First-principles data

| formula | space group | case | theory | remark | result |
|---|---|---|---|---|---|
| (0 0 1) IrSc$_{2}$O$_{6}$ surface | P4$_{2}$/mnm, #136 | film 4.7 angstroms in thickness | HSE06 | doubtful: it includes the strain energy of another functional's geometry | surface energy σ 1.7 J/m2 |
| (1 1 0) CoIrSc$_{2}$ surface | Fm$\bar{3}$m, #225 | film 6.7 angstroms in thickness | r²SCAN | - | average DOS within approximately ±0.2 eV of the Fermi level 0.715 states/eV per atom; DOS spin polarization near E$_{F}$ -33.73 %; largest atomic spin magnetic moment 1.535 Bohr magnetons |
| CoSrNa$_{2}$O$_{4}$ | I$\bar{4}$, #82 | - | PBEsol | - | bulk modulus 74 GPa |
| SnGe$_{11}$ | R3, #146 | neutral Sn vacancy, 48-atom supercell | r²SCAN | - | average DOS within approximately ±0.4 eV of the Fermi level 0.158 states/eV per atom |